| Compound | Space group | Case | Functional | Remark | Mean electron effective mass [electron masses] |
|---|---|---|---|---|---|
| Au2BrI | P4_2cm | 2D sheet, layer count 4 | r2SCAN | - | 1.08 |
| Hg2Cd2MgS5 | Imm2 | - | PBEsol | - | 0.09 |
| Na2FrSbS4 | I-42m | - | TASK | - | 1.54 |
| RhCs4O4 | I4/m | - | WC | not the ground state | 2.69 |
| Mg6Se2STe3 | P31m | - | PBEsol | - | 0.21 |
| Ga2BN3 | Amm2 | - | HSE06 | - | 0.44 |
| NiPO4 | I4_1md | - | TM | - | 1.43 |
| SnSrRb2Te4 | I-42m | - | r2SCAN | - | 0.43 |
| VRbCl6 | C2/m | - | PBEsol | - | 1.86 |
| ZnGa4As4S | R3m | - | r2SCAN+D3(BJ)-ATM | - | 0.08 |
| Zr2AuAg3K4S8 | C2 | - | r2SCAN | - | 0.40 |
| PbCdI4 | C2/m | - | vdW-DF-cx | - | 0.40 |